DD-r2SCAN gives a v(C)-N(C) pair in 4H-silicon carbide (C h site and C k site, spin polarization 0 μB at q=+3, 1 μB at q=+2, metastable atomic arrangement at q=+2) (remark: the pair isn't bound at some charges) a (+3/+2) defect level above the top of the valence band of 1.24 eV and a (+3/+2) defect level below the bottom of the conduction band of 2.26 eV.

DD-r2SCAN gives a Cᵢ-N(Si) pair in diamond cubic silicon (μ_tot(q = 0) = 1 μB, μ_tot(q = -1) = 0 μB) a (0/−1) defect level above the top of the valence band of 0.98 eV and a (0/−1) defect level below the bottom of the conduction band of 0.17 eV.